Crystal	Symmetry	Functional	Remark	Calculated band gap [eV]
Al5Pt4Mn	P4/mmm, no. 123	r²SCAN	-	0.00
Mn3Pt2Fe3	R-3m, no. 166	HISS	not the ground state	0.00